First-principles data

At the DFT-PBEsol level, As1 O4 Sc4 in I4/m shows a mean density of states in a window of roughly ±0.2 eV centred on EF of 0.244 states/eV per atom.
At the DFT-PBEsol level, Ge3 Hf2 Ru2 Si1 in Amm2 (on the lattice of Hf2Ni2SiGe3) shows a mean density of states in a window of roughly ±0.2 eV centred on EF of 0.479 states/eV per atom.
According to DFT-PBEsol, ordered Ta₀.₅Nb₀.₅As in Cm has a mean density of states in a window of roughly ±0.2 eV centred on EF of 0.514 states/eV per atom.
According to DFT (LDA), Ir7 Pt1 in Fmm2 (+3% uniaxial strain along [001], other dimensions held) has a mean density of states in a window of roughly ±0.2 eV centred on EF of 1.376 states/eV per atom.
According to hybrid DFT (HSE06), Hf1 Ni4 S4 in I4̄2m (+1% biaxial strain in the (110) plane) has a mean density of states in a window of roughly ±0.2 eV centred on EF of 0.568 states/eV per atom, a strain energy per atom of 0.821 meV per atom and a mean in-plane stress (negative in compression) of 0.830 GPa.
At the DFT-PBEsol level, Al1 Ba2 Zn1 in Imm2 (-2.25% biaxial strain in the (100) plane) (remark: doubtful: the k-mesh, or the interpolation on it, may be too coarse) shows a mean density of states in a window of roughly ±0.2 eV centred on EF of 0.797 states/eV per atom, an average vF of 3.568 10⁵ m/s and a strain energy per atom of 6.582 meV per atom.
At the r2SCAN+rVV10 level, rhombohedral arsenic (+3% uniaxial strain along [11-20]) (remark: doubtful: the k-mesh, or the interpolation on it, may be too coarse) shows a mean density of states in a window of roughly ±0.2 eV centred on EF of 0.074 states/eV per atom.
According to DFT (LDA), Bi1 Ca4 N2 Sb1 Zn2 in P4/mmm has a mean density of states in a window of roughly ±0.2 eV centred on EF of 0.118 states/eV per atom.